Ba3Sr5Mg (Imm2, no. 44) / rev-vdW-DF2 (remark: doubtful: it includes the strain energy of another functional's geometry) / formation enthalpy 0.03 eV per atom
Sc3Ga (Pm-3m) / r²SCAN+SOC / formation enthalpy -0.34 eV per atom
BaAu3Ge (I4mm) / PET-OMAD-S (machine-learned potential) / formation enthalpy -0.50 eV per atom
Pb3Sn3TeSe5 (Cm, no. 8) / DFT-r2SCAN (remark: doubtful: it includes the strain energy of another functional's geometry) / formation enthalpy -0.51 eV per atom